At the SCAN level, PtPdNi2SiGe3 (space group Pm) (remark: doubtful: it includes the strain energy of another functional's geometry) shows an energy of mixing from PtPdNi2Si4 and PtPdNi2Ge4 in the Pm structure of 11.19 meV/atom.
According to SCAN, PtPdNi2Si2Ge2 (space group Pm) (remark: doubtful: it includes the strain energy of another functional's geometry) has an energy of mixing from PtPdNi2Si4 and PtPdNi2Ge4 in the Pm structure of 24.71 meV/atom.